Computed values

With r2SCAN+rVV10, we obtain for C16H12Cl2CoN8 (P-1) (remark: without LO-TO splitting) a highest optical phonon frequency at Γ of 3198 1/cm. Calculations on ordered ZnSe0.2S0.8 (P3m1) with r²SCAN (remark: without LO-TO splitting) yield a highest optical phonon frequency at Γ of 339 1/cm. Calculations on MnAs4S7 (C2/m) with r2SCAN+rVV10 (remark: has imaginary modes; without LO-TO splitting) yield a highest optical phonon frequency at Γ of 363 1/cm. Calculations on MgCuSn (F-43m) with r²SCAN (remark: without LO-TO splitting) yield a highest optical phonon frequency at Γ of 230 1/cm.